First-principles data

formula & symmetry & system & method & remark & result \\
\hline
the reaction Al(CH3)3* + MoCl5* → Al(CH3)3Cl* + MoCl4* on Mo(110) & - & - & rev-vdW-DF2 & this method puts whole depositions too far uphill; a pose with a barely broken bond is lower & energy change of the surface reaction, each species adsorbed on its own -0.16 eV \\
pristine cobalt (0001) substrate & - & surface Co atom (bonded to 9 Co, and to Cl of the adsorbate; 0.1 Å above the adsorbate-free surface's top heavy atom; one of 7 alike) beside the adsorbed product of the step MoOCl4 → MoOCl3* + Cl*, adsorption density 1.19 nm⁻² & PBEsol ΔSCF on r2SCAN+rVV10 geometries & its lab check passed, but had no case like this; its calibration, in a metal, may not carry over; the product may have lower forms; about the mean of a spin-split line & E_B(Co 2p3/2) (E_F = 0, calibrated to one experimental line) 778.14 eV \\
peroxide O-O dimer (self-trapped holes, defect charge +2) in amorphous In-Ga-O (1:1 In:Ga) & - & on atoms no more than a few Å from an O site at the VB top that originally had one Ga–O bond of 1.87 Å and In–O bonds of 2.04 and 2.23 Å & HISS & a learned potential made the glass; not checked against measurements, and a related check on crystals missed; a single hole may be bound too weakly; one site in one model; a lower form of another sort isn't counted & effective electron correlation energy (U) -0.95 eV \\
gas-phase dissociative ionization e⁻ + Pt(cod) → Pt + cod⁺ + 2 e⁻ & - & cod: 1,5-cyclooctadiene & ωB97M-V//ωB97X-D3(BJ) & not checked against measurements; a ground state's spin is unsure & minimum energy thermochemically required for the reaction at 0 K 10.77 eV \\
near-interface oxygen vacancy in a-HfO2/a-In3GaZn2O8 & - & mixed Ga/In/Zn coordination (1/2/1), 6.4 Å inside a-In3GaZn2O8 from interface 1 & HSE06 & one site in one model; one charge is only metastable; the glass itself may hold the carrier; a lower structure may be missing; this method missed its lab check & E(+2/0) − E_V, with E_V of amorphous In3GaZn2O8 2.84 eV; E_C − E_t (+2/0, a-In3GaZn2O8) -0.57 eV; E(+2/0) − E_V, with E_V of amorphous HfO2 3.00 eV; E_C − E_t (+2/0, a-HfO2) 2.56 eV \\
an isolated pair of neutral O and Na atoms & - & lowest electronic state found, the interaction energy over the bare nuclei's repulsion & scalar-relativistic r2SCAN & not checked against measurements & screening function Φ(R = 0.7 Å) 0.0420; screening function Φ(R = 0.8 Å) 0.0297; screening function Φ(R = 0.9 Å) 0.0219; screening function Φ(R = 1 Å) 0.0166; screening function Φ(R = 1.1 Å) 0.0122; screening function Φ(R = 1.2 Å) 0.00786 \\
hexagonal La2O3 & P-3m1 & interstitial H, in the lowest form on its migration path & HSE06 & a rival form or path lies close; not checked against measurements & relaxation volume of the defect with charge +1, electron chemical potential at the VBM 5.9 Å3; defect relaxation volume in charge state +1 at E_F = E_CBM 6.8 Å3 \\
the gas-phase reaction MgCp2(OMe2) → MgCp2 + Me2O & - & - & CCSD(T)//PBE0-D3(BJ) & not checked against measurements & bond dissociation enthalpy (BDE) at 298 K 21.8 kJ/mol \\
In adatom on a freestanding 2H-MoS2 monolayer & - & - & r2SCAN+rVV10 & depends on the cell's size; a carrier spreads over the cell; such values missed their lab check & (0/+) donor level above the valence band 1.35 eV; (0/+) donor level below the conduction band 0.42 eV; ε(+1/0) − E_vac -4.81 eV \\
TiBr3 adsorbed on Si-terminated TiSi(210) (axes b < c < a) & - & - & RPBE//rev-vdW-DF2 & the same calculation in rev-vdW-DF2 missed its lab check & adsorption energy (negative values indicate binding) -1.87 eV; formation energy referenced to solid Ti and gas-phase HBr and H2 -4.77 eV \\
calcium- and hafnium-codoped wurtzite GaN, with 8.33% and 8.33% of cation sites occupied, respectively & - & cell relaxed to zero stress, single Ga40Ca4Hf4N48 SQS, lowest-energy polarization inversion path found with no imposed uniformity, 48 f.u. & HSE06 on r2SCAN+rVV10 geometries & - & calculated energy gap (at the transition state) 2.81 eV \\
tetragonal NbSiAs & P4/nmm & r2SCAN lattice parameters and atomic positions & HSE06 + Boltzmann transport with a constant mean free path & the same calculation in r2SCAN missed its lab check; the mean Hall coefficient's sign depends on the scattering that is assumed & low-field Hall coefficient R_0 for H ∥ a at T = 295 K -9.87 ×10⁻¹⁰ m³/C; ordinary Hall resistivity per unit field ρ_H/B at 295 K for weak B along c (negative for electron-like conduction) 21.2 ×10⁻¹⁰ m³/C; direction-averaged ordinary low-field Hall coefficient R_H at 295 K (negative for electrons) 0.480 ×10⁻¹⁰ m³/C \\
clean RuAl(110) surface & - & surface Ru atom (bonded to 6 Al and 4 Ru, and to N of the adsorbate; 0.2 Å above the adsorbate-free surface's top heavy atom) beside intact adsorbed SiH3(NMe2), adsorption density 1.00 nm⁻² & RPBE ΔSCF on r2SCAN+rVV10 geometries & its lab check passed, but had no case like this; its calibration, in a metal, may not carry over; at best metastable, as a reacted form is lower & E_B(Ru 3d5/2) (E_F = 0, calibrated to one experimental line) 278.90 eV \\
hydrogenated amorphous silicon carbonitride (SiCN:H) with 21% H (modelled as Si46N32C26H28) & - & reaction Si-H + NH3 → Si-NH2 + H2 of one molecule with one Si-H bond, at one 1.49 Å bond picked for a low transition state, with the attacked Si bonded to 1 H and 3 C, and the leaving H to 1 Si & r2SCAN+rVV10 & barely checked against measurements; the glass is a bond-switching model; other bonds change too; this glass's gap and easiest reactions may be those of defects; probably about 0.2 eV too low, to judge by coupled cluster on molecules; the highest of 2 saddles & transition-state energy relative to the gas-phase molecule and pristine glass 0.89 eV; E_act with respect to the molecule's most favorable state next to the bond 1.30 eV \\
amorphous 4:1:1 indium-gallium-zinc oxide & - & O atom (bonded to 2 In and 1 Ga at 1.86 to 2.13 Å), pristine structure from quench run 1 & HSE06 on r2SCAN geometries & such values missed their lab check; a learned potential made the glass & ¹⁷O C_Q 3.48 MHz \\
C49 zirconium disilicide & - & - & r2SCAN with spin–orbit coupling & not checked against measurements & ballistic-limit conductance per cross-sectional area, current crossing the (001) plane 0.371 ×10¹⁵ S/m²; ballistic-limit conductance per cross-sectional area, current crossing the (100) plane 0.329 ×10¹⁵ S/m²; ballistic-limit conductance per cross-sectional area, current crossing the (010) plane 0.207 ×10¹⁵ S/m²; ballistic-limit conductance per cross-sectional area, current crossing the (110) plane 0.325 ×10¹⁵ S/m²; ballistic-limit conductance per cross-sectional area, current crossing the (101) plane 0.343 ×10¹⁵ S/m²; ballistic-limit conductance per cross-sectional area, current crossing the (011) plane 0.366 ×10¹⁵ S/m² \\
zircon-type hafnium silicate & - & aluminum dopant on a silicon site, total spin moment of 2 μB in the +1 charge state and 1 μB in the 0 charge state & DD-r2SCAN & the same atoms are lower as another defect; from an extrapolated curve; such values missed their lab check & lattice relaxation energy in charge state +1, starting from the relaxed structure of charge state 0 1.25 eV; Huang–Rhys factor on the q = +1 potential energy surface, starting from the q = 0 structure 36 \\
gaseous ZnF2⁺ & - & doublet, cation of: zinc difluoride & ωB97X-D3(BJ) & - & E_ZPE 0.065 eV \\
wurtzite AlN with B on 4.17% of the cation sites and Gd on 4.17% of the cation sites & - & stress-free, one quasi-random Al44B2Gd2N48 cell & r²SCAN & the same calculation in r2SCAN+rVV10 missed its lab check & piezoelectric coupling coefficient k_t^2 6.2 % \\
beta-Si3N4 & P63/m & Ge on N's site, charge +2, spin 1/2, on the N site with 3 Si at a mean 1.73 Å, about C1 symmetry, nucleus: Si with 3 N at 1.70 to 1.71 Å and 1 Ge at 2.23 Å, 2.23 Å from the atom with the most spin & r2SCAN on HSE06 geometries & this charge is never the stable one; the isotropic part lacks core polarization & isotropic part of the ²⁹Si hyperfine tensor -12.5 MHz; axial component b of the ²⁹Si hyperfine tensor (A∥ = a + 2b) -3.80 MHz \\
Ag & Fm-3m & free-standing 0.73 nm thick (110) film, 5 atomic layers & r²SCAN & - & geometry-optimised interlayer separation (layers 1 and 2 from the top) 1.332 Å; geometry-optimised interlayer separation (layers 2 and 3 from the top) 1.489 Å; geometry-optimised interlayer separation (layers 3 and 4 from the top) 1.489 Å \\
F on O's site in amorphous InGaZnO4 & - & at an O site originally bonded to Ga at 1.83 Å, In at 2.11 Å, In at 2.18 Å, In at 2.27 Å, Fermi level at the conduction band minimum, against ½F2 and ½O2 & HSE06 & a learned potential made the glass; not checked against measurements; one site in one model; includes a lasting rearrangement of the glass & E_f (q = -1) 1.06 eV \\
Cu2O(100) slab with 5.6 bridge-bonded OH per nm² (native Cu oxide model) & - & reaction C4H12NOSi* + H2 → C4H13NOSi + H* at a full inhibitor layer of bis(dimethylamino)dimethylsilane (bound by SiMe2(NMe2)2 + H* → SiC4H12N* + C2H7N; 1.4 per nm²), 10 Pa gas pressure, 1.43 nm² cell & transition-state theory on rev-vdW-DF2//r2SCAN+rVV10 & r2SCAN+rVV10 missed its lab check on layers' densities and losses & log10(net TOF / s⁻¹) at 150 °C, without competing reactions -8.5; log10(net TOF / s⁻¹) at 250 °C, without competing reactions -6.4; log10(net TOF / s⁻¹) at 350 °C, without competing reactions -4.9; log10(net TOF / s⁻¹) at 450 °C, without competing reactions -3.9 \\
rhodium thermal ALD on Rh(111), metal precursor dicarbonyl(cyclopentadienyl)rhodium(I), co-reactant H2O2 & - & doses: 10 Pa for 2 s then 100 Pa for 10 s, with 5 s purges & a mean-field microkinetic model on RPBE//rev-vdW-DF2 (worse than guessing on published processes) & this model missed its lab check; depends on steps whose barriers are unknown; the model has no sink for the precursor's carbon, so any that stays limits growth; no growth of Rh, with solid C favoured; that may be false, as this functional puts deposition too far uphill & net growth per cycle (GPC) of Rh at 100 °C 0.00 atoms/nm² \\